Computed values

crystal  symmetry  theory  result
Rb2LaSbTe3S  Pm  PET-OMat-S+D3(BJ) (machine-learned potential)  isotropic shear modulus μ (Hill approximation) 14.93 GPa; isotropic Young's modulus in the Voigt–Reuss–Hill (VRH) scheme 37.64 GPa; ν_VRH 0.261; isotropic aggregate VP 3.075 km s⁻¹; transverse elastic wave velocity in the polycrystal 1.749 km s⁻¹; Debye temperature (elastic) 175.3 K
In3 Sc3 Se8 Ti1  R-3m  BEEF-vdW  isotropic shear modulus μ (Hill approximation) 21.78 GPa; isotropic Young's modulus in the Voigt–Reuss–Hill (VRH) scheme 53.59 GPa; elastic stiffness c11 73.42 GPa; elastic stiffness c12 18.33 GPa; elastic stiffness c13 16.74 GPa; elastic stiffness c33 51.92 GPa
K2CdGeSe3S  P2  PET-OMat-S (machine-learned potential)  isotropic shear modulus μ (Hill approximation) 10.09 GPa; isotropic Young's modulus in the Voigt–Reuss–Hill (VRH) scheme 25.93 GPa; maximum zone-centre vibrational frequency of the computational cell 346.2 cm-1; energy relative to the Cm ordering 0.725 meV atom⁻¹; ν_VRH 0.285; isotropic aggregate VP 2.933 km s⁻¹
Al1 Ca8 Cd1 Hg6  Cmmm  SevenNet-l3i5 (machine-learned potential)  isotropic shear modulus μ (Hill approximation) 15.98 GPa; isotropic Young's modulus in the Voigt–Reuss–Hill (VRH) scheme 41.75 GPa; ν_VRH 0.306; isotropic aggregate VP 3.014 km s⁻¹; transverse elastic wave velocity in the polycrystal 1.593 km s⁻¹; Debye temperature (elastic) 175.8 K